Computed values

We ran r2SCAN meta-GGA on Ag₆SiF₁₂ in R3̄ and found that its μ_0M_s is 0.085 T and its spin polarization of the density of states at the Fermi level is -100 %. When K₂PtNp₃O₁₂ in R3̄m is calculated with r2SCAN+U, the magnetic moment per atom is 0.06 Bohr magnetons per atom. When NaMg4Pd5 in P4/mmm is calculated with r2SCAN meta-GGA, the cell volume per atom is 16.2 A^3/atom. We ran r2SCAN shifted to the HSE06 gap on RbGe₂N₃ in Cmc2₁ and found that its long-wavelength refractive index is 2.17, its electronic part of the relative permittivity (ε_el) is 4.73, its optical constant n at 589 nm is 2.24, its birefringence Δn at long wavelengths is 0.098, its birefringence at 589 nm is 0.109 and its Abbe's number is 23. Experiment gives CsPr(SO4)2 (Pnna) a density of 4.236 g/cm³ (orthorhombic, single crystal, X-ray density). We ran r2SCAN meta-GGA on CsPr(SO4)2 in Pnna (remark: 4f levels left out) and found that its formation energy relative to the convex hull is 0.0 meV atom⁻¹ and its crystal density is 4.13 g/cm³. When carbon oxysulfide in R3m is calculated with r2SCAN+rVV10, the formation energy relative to the convex hull is 162 meV atom⁻¹, the cohesive energy E_c is 5.07 eV atom⁻¹ and the crystal density is 1.64 g/cm³. We ran r2SCAN+U+rVV10 on RbCrCl₃ in P1̄ and found that its second-order elastic constant C11 is 39.3 GPa, its second-order elastic constant C12 is 9.8 GPa, its second-order elastic constant C13 is 9.3 GPa, its second-order elastic constant C22 is 39.6 GPa, its second-order elastic constant C23 is 13.2 GPa and its second-order elastic constant C33 is 38.2 GPa. We ran r2SCAN meta-GGA on Sc₂CoPdGa₄ in Amm2 and found that its shear modulus is 51.4 GPa, its elastic modulus (E) is 134 GPa, its Poisson coefficient is 0.30, its crystal density is 6.88 g/cm³, its B is 113 GPa and its A_U is 1.2.